Relaxed structures from a DFT study of Mg at the Σ13 (431)[-111] symmetric tilt grain boundary in fcc Cu

They can include metastable forms and reference structures, such as a clean host or a free molecule. Learned potentials proposed many of the starting structures, and made any amorphous part.

A bicrystal and its third vector (Cu203Mg), relaxed in r2SCAN:
204
Lattice="8.2576 5.2632 -0.0015 -2.0644 10.5264 -0.0011 -0.0026 -0.003 24.4603" pbc="T T T"
Cu -0.003 1.455 0.001
Cu 4.104 2.832 0.002
Cu 1.802 4.195 0.006
Cu 4.058 5.261 -0.002
Cu 2.063 6.716 0.001
Cu -0.023 8.096 0.003
Cu 6.17 8.097 0.002
Cu 3.867 9.458 0.005
Cu -0.074 10.526 -0.003
Cu 6.121 10.526 -0.002
Cu 4.125 11.979 -0.002
Cu 5.931 14.722 0.005
Cu 0.02 5.762 1.169
Cu 6.215 5.762 1.168
Cu 2.084 11.024 1.166
Cu 2.094 2.026 1.323
Cu 4.159 7.287 1.323
Cu 6.222 12.552 1.322
Cu -0.042 3.345 1.597
Cu 2.022 8.607 1.597
Cu 4.086 13.871 1.592
Cu 4.133 4.7 2.216
Cu 0.004 9.964 2.216
Cu 6.198 9.962 2.215
Cu 0.054 0.901 2.397
Cu 2.117 6.162 2.398
Cu 4.182 11.423 2.393
Cu 0.014 7.598 2.758
Cu 6.207 7.597 2.758
Cu 2.078 12.86 2.755
Cu 2.032 3.755 3.075
Cu 4.097 9.016 3.075
Cu 6.161 14.282 3.072
Cu 0.018 5.146 3.52
Cu 6.211 5.146 3.516
Cu 2.083 10.409 3.518
Cu 2.085 1.336 3.81
Cu 4.148 6.598 3.812
Cu 6.212 11.862 3.808
Cu 0.001 2.729 4.145
Cu 2.066 7.992 4.145
Cu 4.13 13.255 4.137
Cu 4.115 4.132 4.57
Cu -0.011 9.399 4.57
Cu 6.181 9.397 4.57
Cu 0.013 0.306 4.869
Cu 2.075 5.566 4.872
Cu 4.141 10.829 4.866
Cu 0.01 6.984 5.22
Cu 6.204 6.984 5.219
Cu 2.075 12.245 5.218
Cu 2.052 3.134 5.577
Cu 4.118 8.398 5.577
Cu 6.182 13.663 5.569
Cu -0.005 4.542 5.944
Cu 6.188 4.541 5.935
Cu 2.063 9.806 5.943
Cu 4.129 5.975 6.271
Cu 0.004 11.243 6.271
Cu 6.194 11.241 6.269
Cu 0.007 2.125 6.638
Cu 2.071 7.385 6.636
Cu 4.133 12.648 6.625
Cu 4.109 3.531 6.992
Cu -0.011 8.803 6.988
Cu 6.179 8.801 6.993
Cu 2.047 4.95 7.345
Cu 4.117 10.22 7.344
Cu 6.18 15.485 7.336
Cu 0.008 6.385 7.644
Cu 6.204 6.385 7.641
Cu 2.075 11.649 7.648
Cu 6.187 13.059 8.044
Cu 2.057 2.524 8.074
Cu 4.126 7.789 8.061
Cu -0.026 3.921 8.408
Cu 2.052 9.189 8.4
Cu 4.097 14.452 8.381
Cu 4.106 5.367 8.695
Cu -0.019 10.637 8.699
Cu 6.171 10.641 8.7
Cu 0.03 1.503 9.147
Cu 2.095 6.764 9.136
Cu 4.156 12.041 9.137
Cu -0.005 8.193 9.432
Cu 6.178 8.184 9.448
Cu 4.099 2.921 9.465
Cu 2 4.345 9.817
Cu 4.08 9.615 9.823
Cu 6.117 14.882 9.795
Cu 0.003 5.821 10.006
Cu 6.18 5.826 9.999
Cu 2.06 11.074 10.01
Cu 4.159 7.176 10.593
Cu 6.256 12.463 10.553
Cu 2.099 1.899 10.651
Cu -0.034 3.227 10.905
Cu 2.008 8.505 10.888
Cu 4.067 13.834 10.853
Cu -0.106 10.001 11.048
Cu 6.188 10.002 11.049
Cu 4.069 4.779 11.056
Cu 0.222 1.054 12.227
Cu 2.029 3.835 12.23
Cu 0.048 5.275 12.232
Cu 6.208 5.291 12.231
Cu 2.315 6.358 12.226
Cu -0.005 7.7 12.229
Cu 6.201 7.703 12.228
Cu 4.074 9 12.23
Cu 1.95 10.52 12.232
Mg 4.319 11.582 12.227
Cu 2.029 13.001 12.228
Cu 6.125 14.302 12.23
Cu 4.067 4.778 13.404
Cu -0.107 9.999 13.414
Cu 6.186 10.001 13.41
Cu -0.035 3.225 13.556
Cu 2.007 8.503 13.573
Cu 4.066 13.833 13.603
Cu 2.097 1.897 13.807
Cu 4.157 7.175 13.865
Cu 6.255 12.462 13.905
Cu 2.057 11.073 14.448
Cu 0 5.82 14.458
Cu 6.177 5.825 14.462
Cu 1.997 4.344 14.642
Cu 4.078 9.614 14.635
Cu 6.115 14.881 14.664
Cu 4.097 2.919 14.993
Cu -0.007 8.191 15.03
Cu 6.176 8.183 15.01
Cu 0.028 1.501 15.316
Cu 2.092 6.762 15.326
Cu 4.154 12.04 15.32
Cu 4.103 5.366 15.764
Cu -0.022 10.636 15.758
Cu 6.169 10.639 15.759
Cu -0.028 3.919 16.054
Cu 6.159 3.924 16.077
Cu 2.05 9.187 16.062
Cu 2.055 2.522 16.385
Cu 4.123 7.788 16.397
Cu 6.185 13.058 16.415
Cu 0.005 6.383 16.818
Cu 6.201 6.384 16.819
Cu 2.073 11.647 16.81
Cu 2.044 4.948 17.115
Cu 4.115 10.219 17.115
Cu 6.178 15.483 17.123
Cu 4.107 3.529 17.467
Cu -0.013 8.802 17.474
Cu 6.177 8.799 17.466
Cu 0.005 2.123 17.825
Cu 2.069 7.383 17.826
Cu 4.131 12.646 17.832
Cu 4.126 5.973 18.188
Cu 0.001 11.242 18.186
Cu 6.191 11.24 18.19
Cu -0.007 4.54 18.518
Cu 6.185 4.54 18.524
Cu 2.061 9.805 18.519
Cu 2.049 3.132 18.882
Cu 4.116 8.396 18.882
Cu 6.18 13.662 18.891
Cu 0.008 6.983 19.242
Cu 6.202 6.982 19.24
Cu 2.073 12.244 19.24
Cu 0.011 0.304 19.593
Cu 2.073 5.565 19.59
Cu 4.139 10.827 19.59
Cu 4.112 4.13 19.889
Cu -0.014 9.397 19.891
Cu 6.178 9.395 19.888
Cu -0.002 2.728 20.318
Cu 2.063 7.991 20.318
Cu 4.127 13.253 20.321
Cu 2.083 1.335 20.649
Cu 4.146 6.597 20.647
Cu 6.21 11.861 20.651
Cu 0.016 5.145 20.942
Cu 6.21 5.145 20.943
Cu 2.081 10.407 20.944
Cu 2.029 3.753 21.385
Cu 4.095 9.015 21.385
Cu 6.158 14.28 21.388
Cu 0.011 7.596 21.705
Cu 6.205 7.595 21.703
Cu 2.076 12.858 21.703
Cu 0.052 0.899 22.065
Cu 2.115 6.161 22.063
Cu 4.18 11.422 22.063
Cu 4.131 4.699 22.24
Cu 0.003 9.962 22.243
Cu 6.197 9.961 22.241
Cu -0.045 3.343 22.868
Cu 2.019 8.605 22.869
Cu 4.082 13.869 22.868
Cu 2.09 2.024 23.138
Cu 4.155 7.285 23.138
Cu 6.219 12.55 23.139
Cu 0.018 5.76 23.293
Cu 6.212 5.759 23.291
Cu 2.081 11.022 23.29

A bicrystal and its third vector (Cu67Mg), relaxed in r2SCAN:
68
Lattice="6.1932 0 -0.0007 2.0644 5.2632 -0.0008 -0.0026 -0.0029 24.5447" pbc="T T T"
Cu 6.189 1.466 0
Cu 4.106 2.848 0.005
Cu 1.801 4.206 0.014
Cu 4.146 0.507 1.168
Cu 2.095 2.035 1.325
Cu 6.154 3.351 1.599
Cu 4.132 4.701 2.212
Cu 6.248 0.899 2.394
Cu 4.146 2.336 2.76
Cu 2.036 3.757 3.078
Cu 6.214 5.148 3.517
Cu 2.087 1.334 3.811
Cu 6.199 2.728 4.141
Cu 4.123 4.135 4.57
Cu 6.212 0.305 4.871
Cu 4.144 1.719 5.221
Cu 2.06 3.134 5.573
Cu 6.198 4.543 5.94
Cu 2.075 0.712 6.275
Cu 6.205 2.122 6.632
Cu 4.122 3.536 6.991
Cu 2.063 4.956 7.346
Cu 4.149 1.116 7.655
Cu 2.068 2.525 8.05
Cu 6.181 3.929 8.391
Cu 2.056 0.105 8.713
Cu 6.237 1.509 9.148
Cu 4.127 2.918 9.435
Cu 2.003 4.337 9.814
Cu 4.145 0.555 10.034
Cu 2.13 1.916 10.572
Cu 6.127 3.304 10.867
Cu 4.032 4.72 11.069
Cu 3.977 0.025 12.272
Mg 6.365 1.069 12.273
Cu 4.073 2.476 12.276
Cu 1.938 3.727 12.272
Cu 4.033 4.723 13.476
Cu 6.127 3.307 13.678
Cu 2.128 1.919 13.975
Cu 4.145 0.559 14.509
Cu 2.004 4.341 14.731
Cu 4.126 2.922 15.11
Cu 6.237 1.513 15.399
Cu 2.056 0.109 15.832
Cu 6.182 3.933 16.154
Cu 2.068 2.529 16.496
Cu 4.149 1.12 16.89
Cu 2.063 4.96 17.199
Cu 4.123 3.539 17.554
Cu 6.205 2.126 17.913
Cu 2.075 0.715 18.27
Cu 6.199 4.546 18.605
Cu 2.059 3.138 18.972
Cu 4.145 1.722 19.324
Cu 6.213 0.309 19.674
Cu 4.123 4.137 19.973
Cu 6.199 2.732 20.405
Cu 2.089 1.339 20.734
Cu 6.216 5.151 21.027
Cu 2.036 3.76 21.469
Cu 4.145 2.339 21.787
Cu 6.249 0.904 22.15
Cu 4.136 4.705 22.327
Cu 6.152 3.353 22.953
Cu 2.094 2.038 23.224
Cu 4.146 0.508 23.377
Cu 1.983 0.012 24.541
